Simulation summary

Task: estimate the Boltzmann equation in the hybrid HSE06 result for pseudobrookite-type TiAl2O5.
Answer: κ_C/(κ_P + κ_C) at 600 K (phonon BTE, HSE06) 22.96 %, lattice thermal conductivity anisotropy ratio κ_max/κ_min at 600 K (BTE, HSE06) 1.24, lowest principal lattice thermal conductivity (LTC) at 600 K from an HSE06 phonon BTE calculation 5.06 W/m-K, mean ratio of phonon linewidth to phonon frequency at 600 K from the Boltzmann equation with HSE06 force constants 6.20 % and average lattice thermal conductivity at 600 K (HSE06) 5.8 W/m-K